Simulation summary

We ran a mean-field microkinetic model on RPBE//rev-vdW-DF2 (worse than guessing on published processes) on thermal ALD of ScSi on Sc/Si-terminated ScSi(010) (axes c < a < b) from ScCp3, then Si2H6 (doses: 10 Pa for 2 s then 100 Pa for 10 s, with 5 s purges) (remark: this model missed its lab check; the model has no silicide that is richer in Si; the precursor already loosens a ligand as it lands; the model has no sink for the precursor's carbon, so any that stays limits growth; no growth of ScSi; that may be false, as this functional puts deposition too far uphill) and found that its net growth per cycle of scandium at a deposition temperature of 100 °C is 0.00 atoms/nm².